First-principles data

| formula | symmetry | system | method | remark | result | experimental value |
|---|---|---|---|---|---|---|
| LiCa4B3N6 | Im-3m | Ga substituting for B, 1 in 6 | r²SCAN | - | calculated largest eigenvalue gap in the neighborhood of the Fermi level 2.296 eV; calculated energy gap between occupied and unoccupied states 2.296 eV | - |
| Y3ScIn4N8 | Cm | - | PBE0 | - | calculated largest eigenvalue gap in the neighborhood of the Fermi level 2.787 eV; calculated energy gap between occupied and unoccupied states 2.787 eV | - |
| monoclinic ScCu₄Ga₃O₈ | P2/m | neutral O vacancy defect (site 2 of 4), 32-atom simulation cell | r²SCAN | - | calculated largest eigenvalue gap in the neighborhood of the Fermi level 1.581 eV; calculated energy gap between occupied and unoccupied states 1.581 eV | - |
| monoclinic LiAgBi₂Se₄ | P2/m | neutral Bi vacancy defect (site 2 of 2), 32-atom simulation cell | HSE06 | - | calculated largest eigenvalue gap in the neighborhood of the Fermi level 0.814 eV; calculated energy gap between occupied and unoccupied states 0.000 eV | - |
| tetragonal ordered In₀.₅Al₀.₅P₀.₂₅Sb₀.₇₅ | P-4m2 | neutral P vacancy defect, 32-atom simulation cell | HSE06 | - | calculated largest eigenvalue gap in the neighborhood of the Fermi level 0.255 eV; calculated energy gap between occupied and unoccupied states 0.000 eV | - |
| monoclinic IrPTe | P2₁/c | Sb at the P position, sublattice concentration 1/8 | GW (G0W0@r²SCAN) | - | calculated largest eigenvalue gap in the neighborhood of the Fermi level 1.254 eV; calculated energy gap between occupied and unoccupied states 1.254 eV | - |
| BaSrAg2Te2F2 | P4mm | S substituting for Te (site 2 of 2), 1 in 8 | GGA-PBEsol | - | calculated largest eigenvalue gap in the neighborhood of the Fermi level 1.298 eV; calculated energy gap between occupied and unoccupied states 1.298 eV | - |
| stannite-type Cu₂CdSnSe₄ | - | Ge at the Sn position, sublattice concentration 1/4 | HISS+SOC | doubtful | calculated largest eigenvalue gap in the neighborhood of the Fermi level 0.971 eV | undoped Cu2CdSnSe4 (I-42m): band gap 0.9 eV |